[r2SCAN+rVV10] OH-terminated α-cristobalite SiO2(101) with 4.9 single Si-OH groups per nm², band of the bend of OH bonded to Si (mixed with the Si-O stretch of OH bonded to Si; motion of the slab's own bonds; 3 modes per cell) at the reacting site after the step O-SiMe3* + HfCl4 → O-HfCl3* + SiMe3Cl (earlier: SiMe3(NMe2) binds at O-H and loses NMe2 as HNMe2), 1.6 nm² cell (remark: such values missed their lab check in r2SCAN+rVV10; the product may have lower forms; less sure, as it couples to atoms that were held): harmonic band position averaged over modes with intensities as weights = 878 cm^-1
[PBEsol] hydroxylated m-HfO2(-111) with 2.3 terminal and 2.3 bridging OH groups per nm², band of the O-H stretch of OH bonded to two Hf (one mode per cell) at the reacting site before the step O-MoF5* + H2O → O-MoF4(OH)* + HF (earlier: MoF6 binds at O-H and loses F as HF), 1.3 nm² cell (remark: such values missed their lab check in r2SCAN+rVV10; other bonds also changed, which the equation doesn't show): harmonic frequency = 3728 cm^-1
[PBEsol] β-Si3N4(0001) with 6.0 NH2 and 6.0 NH per nm², band of the symmetric N-H stretch of NH2 bonded to Hf and Si (one mode per cell) at the reacting site after the step N-Hf(NH2)(NMe2)2* + NH3 → N-Hf(NH2)2(NMe2)* + HNMe2 (earlier: Hf(NMe2)4 binds at N-H and loses NMe2 as HNMe2, then NH3 replaces the grafted group's NMe2 with NH2, releasing HNMe2), 1.5 nm² cell (remark: such values missed their lab check in r2SCAN+rVV10; another conformer than in r2SCAN+rVV10; the product may have lower forms): harmonic frequency = 3362 cm^-1
[PBEsol] amorphous InGaZnO4 surface model (OH coverage = 6.9 nm⁻²), band of the O-H stretch of hydrogen-bonded OH bonded to Ga (one mode per cell) at the reacting site before the step O-HfCl3* + H2O → O-HfCl2(OH)* + HCl (earlier: HfCl4 binds at O-H and loses Cl as HCl), 1.2 nm² cell (remark: such values missed their lab check in r2SCAN+rVV10; one small patch, and a learned potential made the glass; other bonds also changed, which the equation doesn't show): harmonic frequency = 3414 cm^-1
[HSE06 at r2SCAN's lattice] wurtzite gallium nitride (P6_3mc), gallium self-interstitial next to substitutional boron on the gallium site, charge 0, Cs symmetry, local vibrational mode: the 3rd highest of 4, in a phonon gap (remark: its lab check passed, but had no case like this): harmonic vibrational frequency = 427 cm^-1
[PBEsol] otherwise H-covered Si(110), band of the Si-H stretch of SiH bonded to Ge and two Si (one mode per cell) beside the reacting site before the step AsH3(g) → AsH2* + H* (at two bonded surface atoms (bare Ge and bare Ge)), 1.3 nm² cell: harmonic frequency = 2061 cm^-1
[HSE06 at r2SCAN's lattice] HZO (Pc), hydrogen interstitial defect next to substitutional lanthanum on the hafnium site, polar orthorhombic phase, Hf and Zr in alternate (001) planes, charge -2, C1 symmetry, local vibrational mode: the 2nd highest of 3: harmonic vibrational frequency = 1162 cm^-1
[r2SCAN+rVV10] hydroxyl-terminated α-Al2O3(0001) (15.3 μ-OH/nm²), band of the skeletal bend at CH bonded to two C and Ru (2 modes per cell) at the reacting site after the step Ru(chd)(CO)3 → Ru(chd)(CO)2* + CO (chd = 1,3-cyclohexadiene), 1.4 nm² cell (remark: such values missed their lab check in r2SCAN+rVV10; the product may have lower forms): harmonic band position averaged over modes with intensities as weights = 602 cm^-1
[rev-vdW-DF2] bare GaAs(110), band of the antisymmetric C-H stretch of CH3 bonded to N (the lower in wavenumber of 2 such; 2 modes per cell) at the reacting site after the step SiMe3(NMe2) → SiMe3* + NMe2*, 1.4 nm² cell (remark: the product may have lower forms): harmonic band position averaged over modes with intensities as weights = 2862 cm^-1
[PBEsol] clean Mo(110), band of the antisymmetric Mo-C stretch of C bonded to Co, three Mo and O (the higher in wavenumber of 2 such; one mode per cell) at the reacting site after the step CoCp(CO)2 → Co(C5H5)(CO)* + CO*, 1.1 nm² cell (remark: such values missed their lab check in r2SCAN+rVV10; the product may have lower forms): harmonic frequency = 475 cm^-1
[PBEsol] germanium (100)-(2×1) surface with one SH group and one hydrogen atom per dimer and the groups lined up on one side of the row, band of the Ge-H stretch of GeH bonded to three Ge (one mode per cell) at the reacting site after the step S-H* + MoO2Cl2 → S-MoO2Cl* + HCl, 1.3 nm² cell (remark: the product may have lower forms): harmonic frequency = 2014 cm^-1
[RPBE at r2SCAN's lattice] cassiterite (tin dioxide), substitutional niobium on the tin site next to substitutional nitrogen on the oxygen site, charge 0, Cs symmetry, local vibrational mode: the only one, mainly a stretch of Nb-N (remark: its lab check passed, but had no case like this): harmonic vibrational frequency = 885 cm^-1